Computed values

Within LDA (VWN), hexagonal PrAuPb (P63mc, No. 186) is found to have a net spin moment of 0.71 μB per atom.

Within HSE, tetragonal Fe3GeAl2 (P4/mmm, No. 123) (remark: doubtful: the cell isn't fully relaxed) is found to have a net spin moment of 1.25 μB per atom.

tetragonal MoCu4Al3 (P4/mmm, No. 123) (at the lattice parameters of MoRu4Al3) was studied in vdW-DF-cx, where its net spin moment equals 0.05 μB per atom.

Ti2Mn2Al3Ga (I4mm) was studied in GGA-PBEsol, where its net spin moment equals 0.60 μB per atom.

Within GGA-PBEsol, tetragonal VFe2ZnN (P4/mmm, No. 123) (remark: not the ground state) is found to have a net spin moment of 0.22 μB per atom.

trigonal Fe7Al2 (P-3m1, No. 164) was studied in OFR2, where its net spin moment equals 1.68 μB per atom.

NaRhF6 (R-3) was studied in HISS, where its net spin moment equals 0.25 μB per atom.

Within N12, SrRhF6 (R-3) is found to have a net spin moment of 0.12 μB per atom.